{"formula": "Co(0001) (clean surface)", "case": "surface Co atom (bonded to 9 Co, and to B of the adsorbate; level with the adsorbate-free surface's top heavy atom) beside the adsorbed product of the step B2H6 → H* + B2H5* (B2H6 dissociates at its B-H bond), adsorbed at a surface density of 1.19 × 10¹⁴ per cm²", "xc": "RPBE ΔSCF on r2SCAN+rVV10 geometries", "remark": "its lab check passed, but had no case like this; its calibration, in a metal, may not carry over; the product may have lower forms; about the mean of a spin-split line", "Co 2p3/2 core-level binding energy (CLBE, Fermi-level reference, aligned to one measured peak) [eV]": 778.20}